Calculated properties

compound & case & method & remark & closest bonding distance of adsorbate Cl to surface Hf [Å] & largest Δd(Si-Cl) on adsorption [Å] & largest Si-Si bond length change, adsorbed minus free molecule [Å] \\
\hline
Si$_{2}$Cl$_{6}$ on a-HfO$_{2}$ with 6.7 F per nm² & associative (non-dissociative) adsorption at 0.84 nm⁻² & r2SCAN+rVV10 & one small patch, and a learned potential made the glass; the surface is metastable, as it has a lower form; at best metastable, as a reacted form is lower in r2SCAN+rVV10 & 2.91 & 0.035 & 0.027 \\